{"formula": "monoclinic zirconium dioxide", "case": "carbon-for-oxygen substitution adjacent to a nitrogen-for-oxygen substitution, charge +1, on the O site with 3 Zr at 2.05 to 2.16 Å", "xc": "r2SCAN", "remark": "such values missed their lab check", "O 1s binding energy shift from the defect-free crystal in the initial-state approximation, for one atom 2.6 Å from the defect centre (lower value of 2 site types at this distance) [eV]": 0.17, "initial-state O 1s core-level shift (CLS, binding-energy scale) from pristine bulk for one atom in the shell 2.6 Å from the defect center, higher in value of the shell's 2 site classes [eV]": 0.34, "initial-state O 1s BE shift vs. pristine bulk (one atom, 2.8 Å from defect center) [eV]": 0.33, "initial-state O 1s BE shift vs. pristine bulk (one atom, 2.9 Å from defect center) [eV]": 0.45, "initial-state O 1s BE shift vs. pristine bulk (one atom, 3.0 Å from defect center) [eV]": 0.10, "initial-state O 1s BE shift vs. pristine bulk (one atom, 3.2 Å from defect center) [eV]": 0.15}
{"formula": "bixbyite In2O3", "sg": "Ia-3", "case": "W on In's site next to interstitial O, charge +1, on the In site with 6 O at 2.13 to 2.23 Å", "xc": "r2SCAN", "remark": "such values missed their lab check", "initial-state O 1s BE shift vs. pristine bulk (one atom, 0.9 Å from defect center) [eV]": 0.45, "O 1s binding energy shift from the defect-free crystal in the initial-state approximation, for one atom 2.0 Å from the defect centre (lower value of 2 site types at this distance) [eV]": 0.45, "initial-state O 1s core-level shift (CLS, binding-energy scale) from pristine bulk for one atom in the shell 2.0 Å from the defect center, higher in value of the shell's 2 site classes [eV]": 0.56, "initial-state O 1s BE shift vs. pristine bulk (one atom, 2.1 Å from defect center) [eV]": 1.07, "initial-state O 1s BE shift vs. pristine bulk (one atom, 2.3 Å from defect center) [eV]": 0.79, "initial-state O 1s BE shift vs. pristine bulk (one atom, 2.9 Å from defect center) [eV]": 0.74}